DFT results

With hybrid DFT (HSE06), we obtain for ThNiSn intermetallic (space group F-43m, No. 216) a computed minimum direct band gap of 0.61 eV and a computed E_g^SOC of 0.17 eV.
Calculations on Y2Mn5Co12 (space group R-3m) with DFT (r2SCAN) yield a V/N of 13.5 Å^3/atom.